First-principles data

Task: estimate the DFT (PBEsol) result for the band of the Ge-H stretch of GeH3 bonded to Ge (one mode per cell) at the reacting site after the step Ge2H6(g) → GeH3* + GeH3* (at two bonded surface atoms (bare Si and bare Ge)) on otherwise hydrogen-covered silicon (110) face (1.3 nm² surface cell) (remark: not checked against measurements; the product may have lower forms).
Answer: infrared band strength per cell for out-of-plane polarisation 1.6 km/mol

Task: estimate the rev-vdW-DF2 result for the band of the O-H stretch of weakly hydrogen-bonded OH bonded to two Ir (one mode per cell) at the reacting site after the step RuCp2 → C10H9Ru* + H* (RuCp2 dissociates at a C-H bond of a ring) on O/Ir(111) at θ = 1/4 ML, fcc hollow sites, (2×2) (1.0 nm² surface cell) (remark: not checked against measurements; the product may have lower forms).
Answer: infrared band strength per cell for out-of-plane polarisation 18 km/mol

Q: What does DFT (PBEsol) give for the band of the Si-H stretch of SiH bonded to three C (5 modes per cell) at the reacting site before the step Si-H* + Hf(NMe2)4 → Si-Hf(NMe2)3* + HNMe2 on (0001)-oriented SiC (4H polytype) with one hydrogen atom bonded to each uppermost silicon atom (1.0 nm² surface cell) (remark: not checked against measurements; rough, from few k-points)?
A: The I_IR per cell (in-plane, x + y) is 0.0 km/mol.

Q: What does DFT (PBEsol) give for the band of the umbrella of CH3 bonded to C (one mode per cell) at the reacting site after the step O-SiMe3* + ZnEt2 → O-ZnEt* + SiMe3Et (earlier: SiMe3(NMe2) binds at O-H and loses NMe2 as HNMe2) on α-cristobalite SiO2(101) with 4.9 single silanols per nm² (1.6 nm² cell) (remark: not checked against measurements; the product may have lower forms)?
A: The infrared band strength per cell for out-of-plane polarisation is 0.7 km/mol.

Q: What does rev-vdW-DF2 give for the band of the rock of CH3 bonded to C (mixed with the twist of CH2 bonded to C and two Rh; the 3rd highest in wavenumber of 3 such; one mode per cell) at the reacting site before the step Et* + H* → C2H6 (earlier: C2H6 dissociates at a bond to H) on Rh(111) (clean) (1.0 nm² surface cell) (remark: not checked against measurements)?
A: The infrared band strength per cell for out-of-plane polarisation is 0.0 km/mol.

Task: estimate the r²SCAN+rVV10 result for the band of the antisymmetric C-H stretch of CH3 bonded to N (the higher in wavenumber of 2 such; 2 modes per cell) at the reacting site before the step O-H* + O-SiMe2(NMe2)* → (O)2SiMe2* + HNMe2 (earlier: SiMe2(NMe2)2 binds at O-H and loses NMe2 as HNMe2) on amorphous InGaZnO₄ surface model (OH coverage = 6.9 nm⁻²) (1.2 nm² surface cell) (remark: not checked against measurements; one small patch, and a learned potential made the glass).
Answer: infrared band strength per cell for out-of-plane polarisation 4.2 km/mol

Q: What does rev-vdW-DF2 give for the band of the bend of OH bonded to two Al (one mode per cell) at the reacting site after the step O-MoCl4* + H2O → O-MoCl3(OH)* + HCl (earlier: MoCl5 binds at O-H and loses Cl as HCl) on surface-hydroxylated α-Al₂O₃(0001) with bridge-bonded OH at an areal density of 15.3 nm⁻² (1.4 nm² surface cell) (remark: not checked against measurements; the product may have lower forms)?
A: The infrared band strength per cell for out-of-plane polarisation is 13 km/mol.

Q: What does DFT (PBEsol) give for the band of the symmetric N-C stretch of CH3 bonded to N (mixed with the rock of CH3 bonded to N; the higher in wavenumber of 2 such; 2 modes per cell) at the reacting site after the step N-H* + Hf(NMe2)4 → N-Hf(NMe2)3* + HNMe2 on amorphous Si₃N₄ surface terminated with 4.3 NH₂ and 4.3 NH groups per nm² (1.2 nm² surface cell) (remark: not checked against measurements; one small patch, and a learned potential made the glass; the product may have lower forms; rough, from few k-points)?
A: The I_IR per cell (in-plane, x + y) is 190 km/mol.